DFT results

compound & space group & functional & r2SCAN e-ph coupling parameter λ (incl. SOC correction, if any) \\
\hline
Mo$_2$RuV$_3$ & Cmmm & linear response in r²SCAN & 0.32 \\